AgLaSb2 (space group P4/nmm) by PBEsol with spin–orbit coupling -> transition temperature T_c calculated with μ* set to 0.10 0.00 K, transition temperature T_c calculated with μ* set to 0.16 0.00 K
Au2CaSiTe4 (space group I222) by r2SCAN+rVV10 and r2SCAN -> wavenumber of the most intense infrared band 329 cm⁻¹, intensity of the strongest IR band 370 km/mol, ΣI_IR 1238 km/mol, highest LO frequency of the IR-active modes 357 cm⁻¹
Ba8As5F (space group I-4) by r2SCAN with spin–orbit coupling (remark: The undoped crystal's own electrons and holes change the coefficient by 10 μV/K or more up to 10¹⁸ per cm³ at 900 K, and the second set's often at heavier doping and lower temperature too. Those values hang on the gap, and on giving electrons and holes the same relaxation time. r2SCAN usually makes a gap too narrow. HSE06 gives these bands a gap of 1.40 eV) -> number density of carriers of each sign without doping at 600 K 1.3e+15 cm^-3, number density of carriers of each sign without doping at 900 K 1.3e+17 cm^-3
beta-Li3PO4 (space group Pmn21) by r²SCAN -> C44 40.4 GPa, C55 51.2 GPa, C66 45.5 GPa
RbSmP4O12 (space group C2/c), at 600 K by r²SCAN -> frequency at which the normalised accumulated lattice thermal conductivity for 100 nm crystallites reaches 50% 56 cm⁻¹, frequency at which the normalised accumulated lattice thermal conductivity for 100 nm crystallites reaches 90% 579 cm⁻¹
GaInAu2O6 (space group C2/c), temp. 300 K by r²SCAN -> median velocity of phonons carrying heat along the best-conducting direction 2.3 km s⁻¹, median τ_ph (heat carriers, highest-κ direction) 11 ps
anhydrite (CaSO4) by r²SCAN -> Frohlich parameter (hole) 8.0, electron Fröhlich coupling constant 2.7
TiBaO3 (space group C2221) by r²SCAN -> refractive index for light polarized along the a axis 2.215, refractive index for polarisation parallel to the b-axis 2.272, index of refraction for c-polarized light 2.334 [expt.: TiBaO3 (P4mm): refractive index 2.4 (at 500 nm, along c); TiBaO3 (ferroelectric perovskite, P4mm): refractive index 2.39 (single crystal, in the basal plane, ordinary index)]
C7H5N (space group Pc) by r2SCAN+rVV10 -> phonon free energy F_ph(50 K) 206 meV atom⁻¹, phonon free energy F_ph(100 K) 205 meV atom⁻¹, phonon free energy F_ph(200 K) 199 meV atom⁻¹, phonon free energy F_ph(298 K) 190 meV atom⁻¹, phonon free energy F_ph(600 K) 142 meV atom⁻¹, phonon free energy F_ph(1000 K) 41 meV atom⁻¹
Sc2Se2S (space group C2/m), electrons in the conduction band by r2SCAN with spin–orbit coupling (remark: The undoped crystal's own electrons and holes change the coefficient by 10 μV/K or more up to 10¹⁸ per cm³ at 900 K, and the second set's often at heavier doping and lower temperature too. Those values hang on the gap, and on giving electrons and holes the same relaxation time. r2SCAN usually makes a gap too narrow. HSE06 gives these bands a gap of 1.41 eV) -> absolute Seebeck coefficient S(T = 600 K) at doping level N = 1e+18 cm⁻³ -614 uV/K, absolute Seebeck coefficient S(T = 600 K) at doping level N = 1e+19 cm⁻³ -416 uV/K, absolute Seebeck coefficient S(T = 600 K) at doping level N = 1e+20 cm⁻³ -225 uV/K, absolute Seebeck coefficient S(T = 600 K) at doping level N = 1e+21 cm⁻³ -69 uV/K
LaVO4 (space group P4/nbm), at 300 K by r²SCAN -> frequency at which the normalised accumulated lattice thermal conductivity for 100 nm crystallites reaches 50% 94 cm⁻¹, frequency at which the normalised accumulated lattice thermal conductivity for 100 nm crystallites reaches 90% 358 cm⁻¹
CuSCN (space group P63mc) by r²SCAN -> C11 57.5 GPa, C12 33.7 GPa, C13 35.8 GPa, C33 222 GPa, C44 8.2 GPa
CsLi2O3H3 (space group P21/m), electrons in the conduction band by r2SCAN with spin–orbit coupling -> absolute Seebeck coefficient S(T = 300 K) at doping level N = 1e+18 cm⁻³ -408 uV/K, absolute Seebeck coefficient S(T = 300 K) at doping level N = 1e+19 cm⁻³ -217 uV/K, absolute Seebeck coefficient S(T = 300 K) at doping level N = 1e+20 cm⁻³ -71 uV/K
ZnMg5N4 (space group Pmmn) by r²SCAN -> phonon free energy F_ph(50 K) 68 meV atom⁻¹, phonon free energy F_ph(100 K) 68 meV atom⁻¹, phonon free energy F_ph(200 K) 61 meV atom⁻¹, phonon free energy F_ph(298 K) 47 meV atom⁻¹, phonon free energy F_ph(600 K) -32 meV atom⁻¹, phonon free energy F_ph(1000 K) -191 meV atom⁻¹
sternbergite (Fe2AgS3), temp. 300 K by r²SCAN -> median phonon mean free path for heat conduction 32 nm, thermal-conductivity-weighted median phonon group velocity 1.7 km s⁻¹, median relaxation time of heat-carrying phonons 20 ps
ScAlCO (space group R-3m) by r2SCAN with spin–orbit coupling (remark: The undoped crystal's own electrons and holes change the coefficient by 10 μV/K or more up to 10¹⁸ per cm³ at 600 K and up to 10¹⁹ at 900 K, and the second set's often at heavier doping and lower temperature too. Those values hang on the gap, and on giving electrons and holes the same relaxation time. r2SCAN usually makes a gap too narrow. HSE06 gives these bands a gap of 1.18 eV) -> thermopower S (undoped, T = 300 K) -76 uV/K, thermopower S (undoped, T = 600 K) -36 uV/K, thermopower S (undoped, T = 900 K) -19 uV/K
RbNbB2O6 (space group Pmn21), holes by HSE06 with spin–orbit coupling -> absolute Seebeck coefficient S(T = 300 K) at doping level N = 1e+18 cm⁻³ 708 uV/K, absolute Seebeck coefficient S(T = 300 K) at doping level N = 1e+19 cm⁻³ 509 uV/K, absolute Seebeck coefficient S(T = 300 K) at doping level N = 1e+20 cm⁻³ 312 uV/K, absolute Seebeck coefficient S(T = 300 K) at doping level N = 1e+21 cm⁻³ 121 uV/K
BaNi2As2O8 (space group R-3), temp. 600 K by r2SCAN+U -> median v_g of heat-carrying phonons along the direction of lowest κ 1.5 km s⁻¹, median heat-carrier lifetime in the least thermally conductive direction 5.0 ps
DyO2H2Cl (space group P21/m), free holes by HSE06 -> peak thermoelectric power factor per relaxation time at room temperature 8.2 ×10¹⁰ W/(m K² s), peak thermoelectric power factor per relaxation time at 600 K 24 ×10¹⁰ W/(m K² s), peak thermoelectric power factor per relaxation time at 900 K 38 ×10¹⁰ W/(m K² s)
tetragonal Ta (space group P-421m), temp. 600 K by r²SCAN -> median phonon mean free path for heat conduction 18 nm, thermal-conductivity-weighted median phonon group velocity 1.9 km s⁻¹, median relaxation time of heat-carrying phonons 9.2 ps
BaOCNI (space group Pnma), electrons in the conduction band by r2SCAN with spin–orbit coupling -> (S²σ/τ)_max at room temperature subject to abs(S) ≥ 100 μV/K 4.1 ×10¹⁰ W/(m K² s)
Na2LiIrO4 (space group P2/m), at 600 K by r²SCAN -> median v_g of heat-carrying phonons along the direction of lowest κ 1.9 km s⁻¹, median heat-carrier lifetime in the least thermally conductive direction 3.2 ps
FeTi4P6O24 (space group P-1) by r2SCAN+U -> one-dimensional r.m.s. amplitude of vibration of iron atoms at 0 K 0.046 Å, one-dimensional r.m.s. amplitude of vibration of titanium atoms at 0 K 0.039 Å, one-dimensional r.m.s. amplitude of vibration of phosphorus atoms at 0 K 0.039 Å, one-dimensional r.m.s. amplitude of vibration of oxygen atoms at 0 K 0.060 Å
La2OTe2 (space group Ibam) by r2SCAN with spin–orbit coupling (remark: The undoped crystal's own electrons and holes change the coefficient by 10 μV/K or more up to 10¹⁸ per cm³ at 600 K and up to 10¹⁹ at 900 K, and the second set's often at heavier doping and lower temperature too. Those values, of which some even have their sign reversed, hang on the gap, and on giving electrons and holes the same relaxation time. r2SCAN usually makes a gap too narrow. HSE06 gives these bands a gap of 0.59 eV) -> intrinsic conductivity normalised by the relaxation time τ at room temperature 0.00066 ×10¹⁸ per Ω m s, intrinsic conductivity normalised by the relaxation time τ at 600 K 0.071 ×10¹⁸ per Ω m s, intrinsic conductivity normalised by the relaxation time τ at 900 K 0.43 ×10¹⁸ per Ω m s